Calculated properties

LiFeCrOsO6 (space group R3, No. 146) was studied in r2SCAN meta-GGA, where its net magnetization equals 0.10 Bohr magnetons per atom.

B2O3 (space group I213) was studied in HSE06 hybrid DFT, where its net magnetization equals 0.00 Bohr magnetons per atom.

Within r2SCAN meta-GGA, Cs2SrPbSn3 (space group P21/m, No. 11) is found to have a net magnetization of 0.00 Bohr magnetons per atom.

Ba9Pd (space group P21/m, No. 11) was studied in r2SCAN meta-GGA, where its net magnetization equals 0.01 Bohr magnetons per atom.

Within r²SCAN+U+rVV10, Rb2FeCrBr6 (space group P2/m) is found to have a net magnetization of 0.00 Bohr magnetons per atom.

Within r²SCAN+U, FrFeMo2O8 (space group C2/m, No. 12) is found to have a net magnetization of 0.00 Bohr magnetons per atom.

Within r²SCAN+U, MnFeIn2O6 (space group Pc, No. 7) is found to have a net magnetization of 0.40 Bohr magnetons per atom.

ErB2C2 (space group P4/mbm, No. 127) was studied in DFT (PBE) (remark: 4f moments left out), where its net magnetization equals 0.00 Bohr magnetons per atom.

Within DFT (PBE), RbMn4S4Cl (space group Cmmm, No. 65) is found to have a net magnetization of 0.00 Bohr magnetons per atom.

Within r2SCAN meta-GGA, VIBr (space group Pnma, No. 62) is found to have a net magnetization of 1.00 Bohr magnetons per atom.

K2Cu8S7 (space group I-4m2, No. 119) was studied in r2SCAN meta-GGA, where its net magnetization equals 0.00 Bohr magnetons per atom.

Within DFT (PBE), KPbLuF6 (space group Amm2, No. 38) is found to have a net magnetization of 0.00 Bohr magnetons per atom.

Within DFT (PBE), 2H-copper aluminum dioxide (space group P63/mmc, No. 194) is found to have a net magnetization of 0.00 Bohr magnetons per atom.

PbBi2S4 (space group C2/m, No. 12) was studied in r²SCAN+rVV10, where its net magnetization equals 0.00 Bohr magnetons per atom.

Within r²SCAN+rVV10, copper monoxide (CuO) (space group P42/m, No. 84) is found to have a net magnetization of 0.25 Bohr magnetons per atom.

Within r²SCAN+rVV10, antifluorite sodium monoxide is found to have a net magnetization of 0.00 Bohr magnetons per atom.

Within r2SCAN meta-GGA, Hf4CoP (space group Fdd2, No. 43) is found to have a net magnetization of 0.00 Bohr magnetons per atom.

Within r²SCAN+U, calcium chromite (CaCr2O4) (space group P21/m, No. 11) is found to have a net magnetization of 0.00 Bohr magnetons per atom.

Within DFT (PBE), La6WO12 (space group R-3, No. 148) is found to have a net magnetization of 0.00 Bohr magnetons per atom.

Within r2SCAN meta-GGA, HoRhSi (space group I41md, No. 109) (remark: 4f moments left out) is found to have a net magnetization of 0.00 Bohr magnetons per atom.

VMo2N3 (space group Pmn21) was studied in DFT (PBE), where its net magnetization equals 0.00 Bohr magnetons per atom.

lithium aluminium sulfate (LiAl(SO4)2) (space group P3, No. 143) was studied in r2SCAN meta-GGA, where its net magnetization equals 0.00 Bohr magnetons per atom.

FeOCl·H2O (space group P21) was studied in r2SCAN meta-GGA, where its net magnetization equals 0.00 Bohr magnetons per atom.

Within rev-vdW-DF2, Li2ZrP2 (space group P-3m1, No. 164) is found to have a net magnetization of 0.00 Bohr magnetons per atom.

Within DFT (PBE), LuAsS (space group Pnma, No. 62) is found to have a net magnetization of 0.00 Bohr magnetons per atom.

Within DFT (PBE), LiSc2Al (space group Fm-3m) is found to have a net magnetization of 0.00 Bohr magnetons per atom.

Within r2SCAN meta-GGA, Ti2VGeB4 (space group P3m1, No. 156) is found to have a net magnetization of 0.00 Bohr magnetons per atom.

LiYTe2 (space group R-3m, No. 166) was studied in r2SCAN meta-GGA, where its net magnetization equals 0.00 Bohr magnetons per atom.

Within r2SCAN meta-GGA, AgPdF6 (space group P-1, No. 2) is found to have a net magnetization of 0.12 Bohr magnetons per atom.

Within r2SCAN meta-GGA, Mo4NiSiB2 (space group I4/mcm) is found to have a net magnetization of 0.00 Bohr magnetons per atom.

Within r2SCAN meta-GGA, Be4SiN4 (space group Cm, No. 8) is found to have a net magnetization of 0.00 Bohr magnetons per atom.

Within r²SCANh, orthorhombic calcium hafnium oxide is found to have a net magnetization of 0.00 Bohr magnetons per atom.